Calculated properties

When BaLi2Se2 in I4/mmm is calculated with hybrid DFT (HSE06), the computed band gap is 2.6 eV.

When Cs2K2ZnP2 in R-3m is calculated with hybrid DFT (HSE06), the computed band gap is 1.5 eV.

In experiments on Ga2O3 (R-3c), the band gap is 5.1 eV (α, corundum). We ran r2SCANh on alpha-Ga2O3 in R-3c and found that its computed band gap is 4.6 eV.

We ran HSE12 on Ga2Au2Ba in I4/mmm (+2.25% uniaxial deformation along [001]) and found that its computed band gap is 0.0 eV.